When the (311) face of Sr (space group #229) (film thickness 5.1 Å) is calculated with GGA-PBEsol (remark: doubtful), the density of states within about 0.2 eV of the Fermi level is 1.095 states/eV per atom.

We ran r²SCAN on the (11-20) face of titanium mercury lead carbide (Ti4HgPbC2) (space group #187) (film thickness 4.7 Å) (remark: doubtful: it includes the strain energy of another functional's geometry) and found that its surface energy is 2.03 J/m².

We ran LAK on Sr2GaTaO6 (space group I4/m) and found that its calculated widest gap near the Fermi level is 4.857 eV and its calculated gap between filled and empty levels is 4.857 eV.

We ran GGA-PBE on the (100) face of iron nickel silicide (FeNiSi2) (space group #4) (film thickness 4.5 Å) (remark: doubtful: the gap is so narrow that the bands may be crossed or inverted) and found that its calculated band gap is 0.04 eV.

When Ta6C2N (space group P312) is calculated with r²SCAN, the lattice constant a is 5.361 Å and the lattice constant c is 4.918 Å.

We ran PBE+D3(BJ) on a sheet of LuScO2Br2 (space group P4mm) (1 layer) (remark: doubtful) and found that its electron affinity is 3.81 eV.

When the (111) face of intermetallic AuSn2 (space group #225) (film thickness 11.5 Å) is calculated with revPBE (remark: doubtful), the density of states within about 0.2 eV of the Fermi level is 0.400 states/eV per atom.

When ordered In0.2Ga0.8As (space group #82) is calculated with GGA-PBEsol, the lowest optical phonon at the zone centre (negative if imaginary) is 74.46 cm⁻¹.

When a sheet of β-HfNI (1 monolayer) is calculated with r²SCAN, the hole mass (harmonic mean over directions) is 0.438 m_e.

When CsH2PO4 (P21/m) is measured, the formation enthalpy is -374 kcal/mol (298 K). When paraelectric CsH2PO4 is calculated with GGA-PBE, the energy of formation is -1.83 eV per atom.

We ran GGA-PBEsol on Mo5B2Si (space group #69) and found that its lattice constant a is 8.478 Å, its lattice constant b is 8.486 Å and its lattice constant c is 11.02 Å.

When the (11-20) surface of In2GaAlN4 (space group P3m1) (5.1 Å film) is calculated with GGA-PBE, the mean distance to the nearest neighbour is 1.937 Å, the distance between the film's outermost nuclei is 3.671 Å and the shortest distance between two atoms is 1.812 Å.